Computed values

Ti3GeO8 (space group Cmmm), -1.2% biaxial strain parallel to (010)
functional: GGA-PBE
calculated band gap: 1.55 eV

ZnSn5O6 (space group Pmm2), uniaxial strain ε = +2% along [010]
functional: GLLB-SC
calculated smallest direct gap: 1.879 eV

ScGe (scandium monogermanide) (space group Cmcm)
functional: r²SCAN
density of states within about 0.2 eV of the Fermi level: 0.471 states/eV per atom
mean Fermi velocity: 4.772 10⁵ m/s

GaAl2P2As (space group P3m1), uniaxial strain ε = +2% along [11-20]
functional: GFN1-xTB (tight binding)
energy relative to the unstrained cell: 2.447 meV/atom
uniaxial stress, positive in tension: 1.768 GPa